| Compound | Case | Method | Remark | Transition-state energy relative to the separated reactants [eV] | Activation barrier relative to the adsorbed state [eV] | Change in transition-state energy on inhibition, inhibited minus uninhibited, most favourable site on each surface [eV] |
|---|---|---|---|---|---|---|
| amorphous SiO2 with 4.1 OH per 100 Å² of surface | reaction O-H* + MoCp2H2 → O-MoH(C5H5)2* + H2 (MoCp2H2 = bis(cyclopentadienyl)dihydridomolybdenum) at a full inhibitor layer of bis(dimethylamino)dimethylsilane (bound by SiMe2(NMe2)2 + H* → SiC4H12N* + C2H7N; 2.1 per nm²), 1.45 nm² of surface per supercell | optB88-vdW//r2SCAN+rVV10 | not checked against measurements; a spectator ligand has slipped on or left its metal; an unconfirmed saddle; one patch of a glass that a learned potential made; the slab has a lower form | 1.88 | 2.97 | 2.06 |